Simulation summary

Within PET-OMAD-S (machine-learned potential), a bismuth-for-silicon substitution (Bi<sub>Si</sub>) (site 3 of 5) in SiC in P3m1 (site fraction 1/20) is found to have a substitution energy of 5.38 eV.
An arsenic-for-nitrogen substitution (As<sub>N</sub>) in MoN in P6<sub>3</sub>/mmc (site fraction 1/16) was studied in r²SCAN, where its substitution energy equals 4.00 eV.
O substituting for N (next to 2 Al and 2 Ga) in GaAl2N3 in P2 (1 in 12) was studied in r²SCAN, where its substitution energy equals -0.34 eV.
Within GGA-PBEsol, an arsenic-for-germanium substitution (As<sub>Ge</sub>) in TaGe<sub>2</sub> in P3<sub>2</sub>12 (site fraction 1/18) is found to have a substitution energy of 0.13 eV.
A lead-for-indium substitution (Pb<sub>In</sub>) (site 2 of 2) in ordered In<sub>0.4</sub>Ga<sub>0.6</sub>As in Cm (site fraction 1/6) was studied in r2SCAN+rVV10 (remark: doubtful), where its substitution energy equals 1.54 eV.
Within MACE-MPA-0 (machine-learned potential), an arsenic-for-sulfur substitution (As<sub>S</sub>) (next to 3 Mo) in TaMoS<sub>2</sub>Se<sub>2</sub> in P3m1 (biaxial ε<sub>∥</sub> = -1.5% on (0001), doping level 1/8) (remark: doubtful: it includes the strain energy of another functional's geometry) is found to have a substitution energy of 1.40 eV.
Sc substituting for Hf in Hf2Sn2S7Te in Cm (1 in 4) was studied in r2SCAN+rVV10 (remark: doubtful: it includes the strain energy of another functional's geometry), where its substitution energy equals 0.28 eV.
A nitrogen-for-oxygen substitution (N<sub>O</sub>) (4-fold site) in ordered K<sub>0.5</sub>Na<sub>0.5</sub>TaO<sub>3</sub> in P4/mmm (site fraction 1/24) was studied in SevenNet-0 (machine-learned potential), where its substitution energy equals 4.67 eV.
Within SevenNet-l3i5 (machine-learned potential), a germanium-for-nitrogen substitution (Ge<sub>N</sub>) (next to 5 Sc and 1 Y) in YSc<sub>2</sub>N<sub>3</sub> in Cmcm (site fraction 1/12) is found to have a substitution energy of 4.75 eV.
A germanium-for-aluminum substitution (Ge<sub>Al</sub>) (site 3 of 4) in ordered AlSe<sub>0.75</sub>S<sub>0.25</sub> in P3m1 (site fraction 1/16) was studied in PBE+D3 (remark: doubtful: it includes the strain energy of another functional's geometry), where its substitution energy equals 1.76 eV.
Within r²SCAN, a scandium-for-titanium substitution (Sc<sub>Ti</sub>) (site 2 of 3) in TaTi<sub>3</sub>Si<sub>4</sub> in Pmmm (site fraction 1/12) is found to have a substitution energy of 0.38 eV.
Within PET-MAD-S 1.6 (machine-learned potential), a germanium-for-aluminum substitution (Ge<sub>Al</sub>) in ordered In<sub>0.5</sub>Al<sub>0.5</sub>Sb in R3m (+0.75% biaxial strain in the (0001) plane (cubic {111}), 1 in 7 substituted) is found to have a substitution energy of 0.98 eV.